Calculated properties

1. InGaZnO4 [P2/m], W on In's site next to a vacancy of In, Ga and Zn ordered in rows, charge +2, spin 1, on the In site with 6 O at a mean 2.19 Å and the In site with 6 O at a mean 2.19 Å, about C2 symmetry, nucleus: O with 1 Zn at 2.04 Å and 2 In at 2.20 to 2.22 Å, with the most spin, mean of 2 alike: PBEsol on HSE06 geometries ¹⁷O Fermi contact term -10.1 MHz, electron–nuclear dipolar coupling constant T for ¹⁷O (A∥ = A_iso + 2T) -38.1 MHz, nuclear quadrupole coupling constant of ¹⁷O -7.67 MHz, site spin magnetisation (Voronoi-cell integration) 0.566 electrons
2. initially clean diamond(100)-(2×1) with symmetric dimers after adsorption of 23.7 F atoms per nm², 1.01 nm^2 surface supercell: HSE06//r2SCAN+rVV10 (remark: a rebuilt layer, which a real surface needn't reach; r2SCAN+rVV10 missed its lab check on level shifts; r2SCAN+rVV10's magnetism here may be an artefact) E_vac(modified) − E_vac(unmodified), each relative to the potential deep in the slab 1.93 eV
3. gaseous dichlorobis(cyclopentadienyl)hafnium (HfCp2Cl2), Cl atom (bonded to Hf; one of 2 alike), gas phase, single molecule: r2SCAN on r2SCAN+rVV10 geometries Cl Bader charge (ground state) -0.65 e, QTAIM charge of Cl in the presence of the core hole, including the hole's charge 0.06 e
4. the 180° domain wall on (10-10) in wurtzite AlN, the zigzag inversion boundary IDB*, at -1% biaxial strain across the polar axis: r2SCAN+rVV10 (remark: not checked against measurements; small changes of the gap are unreliable) computed band gap E_g (of a single domain, on the supercell's k-mesh) 5.11 eV, computed band gap E_g (with the walls, on the supercell's k-mesh) 4.98 eV, VBM shift relative to a single domain 0.10 eV, conduction-band edge shift relative to a single domain -0.03 eV
5. monoclinic zirconium dioxide [P2_1/c], O-O pair (O_i–O_i), charge +1, spin 1/2, about C1 symmetry, nucleus: O with 1 O at 1.36 Å and 3 Zr at 2.20 to 2.39 Å, 1.36 Å from the atom with the most spin: r2SCAN on HSE06 geometries nuclear quadrupole coupling constant of ¹⁷O -15.3 MHz, site spin magnetisation (Voronoi-cell integration) 0.160 electrons
6. a-GaZnO (Ga:Zn = 1:2), O atom (bonded to 1 Ga and 2 Zn; 3.75 Å from the defect) at an O vacancy (charge 0; the missing O was bonded to 1 Ga and 2 Zn; nearest metals Zn at 1.4 Å, Ga at 1.5 Å, Zn at 2.2 Å, Ga at 3.2 Å and Ga at 3.5 Å): r2SCAN (remark: not checked against measurements; a learned potential made the glass; with the core hole its sign may differ) initial-state ΔBE(O 1s) vs. the O mean in the defect-free film -0.53 eV, ΔE_B(O 1s, initial state) with respect to the same site in the defect-free cell -0.08 eV
7. gas-phase dissociation IrMeCl2 → IrMeCl + Cl: ωB97M-V//ωB97X-D3(BJ) (remark: not checked against measurements; a ground state's spin is unsure) D_0 3.56 eV
8. the reaction Ta(HBr)(NH)Br* → Ta(NH)Br* + HBr* on N-terminated ε-TaN(10-11): r2SCAN+rVV10//rev-vdW-DF2 (remark: the same calculation in rev-vdW-DF2 missed its lab check; the saddle is mainly another motion than the bond's breaking; further bonds break past the saddle) activation energy (E_a) relative to the adsorbed reactant state 0.52 eV
9. electron-attachment-induced CO loss from gas-phase CoI(CO)3 giving CoI(CO)2⁻: B2GP-PLYP-D3(BJ)//ωB97X-D3(BJ) (remark: not checked against measurements; a ground state's spin is unsure) thermochemical onset at 0 K -0.39 eV
10. layer of (001)-oriented m-HfO2 with an amorphous SiO2 underlayer, O atom (bonded to 2 Hf at 1.93 to 1.96 Å with an angle of 121°; 5.2 Å from the defect's centre; 0.3 Å into the monoclinic HfO2 from the interface) at interstitial H (charge -1; 1.3 Å into the amorphous SiO2 from the interface) in a stack: PBEsol ΔSCF on HSE06 geometries (remark: atoms' shifts narrowly missed their lab check; one small model of the interface) O 1s XPS chemical shift from the mean line inside the monoclinic HfO2 layer of the defect-free stack -0.97 eV, initial-state part of the O 1s XPS chemical shift, measured from the mean line position within the monoclinic HfO2 with the defect absent -1.07 eV, O 1s core-level shift due to final-state effects, taking as reference the mean line inside the defect-free monoclinic HfO2 layer 0.10 eV
11. unsupported 8-cation-layer (101) slab cleaved from ferroelectric o-HfO2 (Pca21), c as the polar axis, uptake of 2 H2O per surface plus transfer of 1 H⁺ from the positive to the negative surface, cell area 36 Å²: r2SCAN+rVV10 (remark: not checked against measurements) avg. bond length (cation layer no. 1 from the +P surface) 2.081 Å, avg. bond length (cation layer no. 2 from the +P surface) 2.132 Å, avg. bond length (cation layer no. 3 from the +P surface) 2.128 Å, avg. bond length (cation layer no. 4 from the +P surface) 2.130 Å, avg. bond length (cation layer no. 5 from the +P surface) 2.131 Å, avg. bond length (cation layer no. 6 from the +P surface) 2.131 Å
12. P42/nmc-phase HfO2 with 50% Zr on the cation sublattice, dopants filling neighbouring cation planes one by one, the planes normal to the b axis of the polar phase, σ = 0, Hf16Zr16O64 supercell: LDA (remark: the same calculation in r2SCAN+rVV10 missed its lab check; functionals disagree widely) average clamped static dielectric constant 46.6, lowest principal low-frequency permittivity at constant strain, electronic plus ionic 19.1, middle eigenvalue of the static dielectric tensor at fixed strain 59.3, highest principal static k value at fixed strain 61.2
13. Zn(Me-amd) adsorbed on Co(0001), Me-amd: N,N'-dimethylacetamidinate: rev-vdW-DF2 (remark: some starts fell apart, so it may be short-lived) minimum adsorbate–surface Zn–Co distance 2.42 Å, minimum adsorbate–surface N–Co distance 2.00 Å, r_max(C–N), adsorbate-internal bonds 1.47 Å, internal C-C bond length of the adsorbate 1.51 Å, r(Zn–N) within the adsorbate 1.94 Å
14. reactant complex of the gas-phase oxidative addition Ir(acac)(CO) + SiH2Cl2 → IrH(SiHCl2)(acac)(CO), singlet; acac: acetylacetonate: PW6B95-D3(BJ)//ωB97X-D3(BJ) (remark: not checked against measurements) ΔH_298 with respect to the isolated reactants -98.3 kJ mol⁻¹
15. diamond cubic silicon, substitutional Mn dopant, charge -1, spin 2, about Cs symmetry, nucleus: Si with 3 Si at 2.32 to 2.36 Å and 1 Mn at 2.43 Å, 2.43 Å from the atom with the most spin, mean of 2 alike: HSE06 (remark: may be spin-contaminated) site spin magnetisation (Voronoi-cell integration) -0.052 electrons, s-projected spin magnetization within the atom's PAW sphere -0.013 electrons, spin-up minus spin-down p occupation in the atom's PAW sphere -0.043 electrons, d-orbital spin population in the atom's PAW sphere 0.006 electrons
16. the gas-phase abstraction Pt(MeCp)(CH3)3 + H → Pt(MeCp)(CH2)(CH3)2 + H2: transition-state theory with Eckart tunneling on PW6B95-D3(BJ)//ωB97X-D3(BJ) (remark: not checked against measurements) log10 rate constant (cm3 molecule-1 s-1, 100 °C, high-P limit) -13.9, log10 rate constant (cm3 molecule-1 s-1, 200 °C, high-P limit) -13.4, log10 rate constant (cm3 molecule-1 s-1, 300 °C, high-P limit) -13.0, log10 rate constant (cm3 molecule-1 s-1, 400 °C, high-P limit) -12.6
17. Si3N4 (amorphous, surface NH2: 4.3 nm⁻², surface NH: 4.3 nm⁻²), band of the antisymmetric N-H stretch of weakly hydrogen-bonded NH2 bonded to Si (mixed with the symmetric N-H stretch of hydrogen-bonded NH2 bonded to Si; one mode per cell), supercell cross-section 1.2 nm²: PBEsol (remark: such values missed their lab check in r2SCAN+rVV10; one small patch, and a learned potential made the glass) harmonic frequency ω 3403 cm⁻¹
18. Au2TiAl [Fm-3m], r2SCAN-optimized geometry: HSE06 + Boltzmann transport with a constant mean free path (remark: the same calculation in r2SCAN missed its lab check; the lattice has imaginary phonons at 295 K in one or more functionals) low-field ordinary Hall constant at 295 K (positive if hole-like) -3.96 ×10⁻¹⁰ m³/C
19. solid In2(C7H10F6NO2)2(Me)4 (C7H10F6NO2 has SMILES COCCNCC([O-])(C(F)(F)F)C(F)(F)F), molecular crystal, space group P21/c, Z = 2 in the primitive cell: rev-vdW-DF2 shortest In···F contact between neighbouring molecules 4.20 Å
20. the gas-phase dissociative ionization e⁻ + GeHEt2 → GeHEt⁺ + C2H5 + 2 e⁻: PBE0-D3(BJ)//ωB97X-D3(BJ) (remark: not checked against measurements) thermochemical onset at 0 K 10.06 eV
21. wurtzite-structure AlN containing 16.7 at.% magnesium and 16.7 at.% titanium relative to total cations, (0001)-oriented film at -1% biaxial strain, single Al32Mg8Ti8N48 special quasirandom structure: r2SCAN+rVV10 (remark: not checked against measurements) ε_11^S (static, ⊥ c) 9.18, κ_33 (static, fixed strain) 11.24
22. gas-phase dissociative ionization e⁻ + SiMe(OH)3 → Si(OH)3 + CH3⁺ + 2 e⁻: r2SCAN-D4//ωB97X-D3(BJ) (remark: not checked against measurements) thermochemical onset at 0 K 13.95 eV
23. α-stannous oxide, La on the Sn site: r2SCAN+rVV10 with HSE06 band edges + a hydrogenic model with r2SCAN's band mass (remark: an unsure finite-size correction; less sure for a partly filled d or f shell; this method missed its lab check) E(+/0) - E_VBM 0.26 eV, E_CBM - E(+/0) 0.01 eV
24. orthorhombic (Pca2_1) Hf0.5Zr0.5O2(001) ferroelectric capacitor with W(110) electrodes at zero bias, abrupt-interface single-domain slab with 8 cation planes, ordered cation arrangement, +2% equibiaxial strain, film lattice imposed in plane on bcc W, zero of polarization at cubic fluorite: r2SCAN+rVV10 (remark: this method missed its lab check; includes any change in the interface's bonding) switching-induced shift of the electron injection barrier (P away from minus toward the electrode) -0.35 eV, change in electron Schottky barrier height on polarization reversal, scaled to a thick film (P away from minus toward the electrode) -0.30 eV, effective charge-screening length l_eff -0.028 Å